Calculated properties

formula & symmetry & system & theory & result \\
\hline
LaW17C18 & R3m & - & DFT-r2SCAN & unit-cell parameter a 8.849 Å; c-axis lattice parameter 17.14 Å \\
Sc4CoNi3 & P4/mmm & - & DFT-PBEsol & unit-cell parameter a 3.096 Å; c-axis lattice parameter 12.56 Å \\
Mg3Rh3In & R-3m & - & DFT-r2SCAN & unit-cell parameter a 8.803 Å; c-axis lattice parameter 5.364 Å \\
Pd2AgSn4 & R-3m & Ga substituting for Sn (10-fold site), 1 in 16 & DFT-r2SCAN & unit-cell parameter a 4.361 Å; c-axis lattice parameter 27.75 Å; mean dopant–neighbour distance over the 10 closest atoms 2.973 Å; volumetric strain based on volume per atom -1.425 % \\
SrCa2YPd & P2/m & - & DFT-r2SCAN & unit-cell parameter a 5.479 Å; b lattice parameter 5.781 Å; c-axis lattice parameter 5.793 Å \\
CaLaCo4Ge4 & P4/mmm & Sr substituting for La, 1 in 4 & DFT-r2SCAN & unit-cell parameter a 3.976 Å; c-axis lattice parameter 10.46 Å; mean dopant–neighbour distance over the 16 closest atoms 3.259 Å; volumetric strain based on volume per atom 0.226 % \\
Y4CuSeS2 & P2/m & phosphorus incorporated on the selenium sublattice (P_Se), 1 out of 4 & DFT-r2SCAN & unit-cell parameter a 6.920 Å; b lattice parameter 3.919 Å; c-axis lattice parameter 6.957 Å; mean dopant–neighbour distance over the 6 closest atoms 2.789 Å; volumetric strain based on volume per atom -0.372 % \\
Mg3ZnSe4 & P-43m & Te substituting for Se, 6.25% Te & DFT-HSE06 & unit-cell parameter a 5.922 Å; mean dopant–neighbour distance over the 4 closest atoms 2.717 Å; volumetric strain based on volume per atom 1.535 % \\
Y3NbRu4 & P4/mmm & nickel incorporated on the ruthenium sublattice (Ni_Ru) (8-fold site), 1 out of 16 & DFT-r2SCAN & unit-cell parameter a 3.299 Å; c-axis lattice parameter 13.60 Å; mean dopant–neighbour distance over the 8 closest atoms 2.898 Å; volumetric strain based on volume per atom -0.135 % \\
K2WO3S & P-1 & antimony incorporated on the sulfur sublattice (Sb_S), 1 out of 4 & DFT-HSE06 & unit-cell parameter a 13.11 Å; b lattice parameter 6.282 Å; c-axis lattice parameter 8.073 Å; mean dopant–nearest-neighbour distance 2.650 Å; volumetric strain based on volume per atom 4.697 % \\
SrAuSbTe3 & P21/m & Ge substituting for Sb, 1 in 4 & DFT-PBEsol & unit-cell parameter a 8.854 Å; b lattice parameter 4.338 Å; c-axis lattice parameter 9.593 Å; mean dopant–neighbour distance over the 6 closest atoms 2.977 Å; volumetric strain based on volume per atom -0.493 % \\
β′-MoO3 & P2_1/c & lanthanum incorporated on the molybdenum sublattice (La_Mo) (site 2 of 2), 1 out of 8 & DFT-PBEsol & unit-cell parameter a 7.633 Å; b lattice parameter 7.791 Å; c-axis lattice parameter 11.08 Å; mean dopant–neighbour distance over the 6 closest atoms 2.339 Å; volumetric strain based on volume per atom 8.996 % \\
Ti2FeIr & P4/mmm & cobalt incorporated on the iron sublattice (Co_Fe), 1 out of 8 & DFT-PBEsol & unit-cell parameter a 2.979 Å; c-axis lattice parameter 6.130 Å; mean dopant–neighbour distance over the 8 closest atoms 2.555 Å; volumetric strain based on volume per atom 0.111 % \\
LiCa4B3N6 & Im-3m & silicon incorporated on the boron sublattice (Si_B), 1 out of 6 & DFT-r2SCAN & unit-cell parameter a 7.175 Å; mean dopant–neighbour distance over the 2 closest atoms 1.612 Å; volumetric strain based on volume per atom 3.380 % \\
D022 HfGa3 & I4/mmm & tin incorporated on the gallium sublattice (Sn_Ga) (site 2 of 2), 1 out of 27 & DFT-r2SCAN & unit-cell parameter a 3.870 Å; c-axis lattice parameter 9.069 Å; mean dopant–neighbour distance over the 12 closest atoms 2.970 Å; volumetric strain based on volume per atom 1.169 % \\
Nb3ReSe8 & - & bismuth incorporated on the niobium sublattice (Bi_Nb) (site 3 of 3) in a sheet, 1 out of 9 & DFT-PBEsol & unit-cell parameter a 3.399 Å; b lattice parameter 11.82 Å; geometric thickness (center to center of the outermost atoms) 3.476 Å; mean dopant–neighbour distance over the 6 closest atoms 2.828 Å; per-atom area change ΔA/A_0 2.582 % \\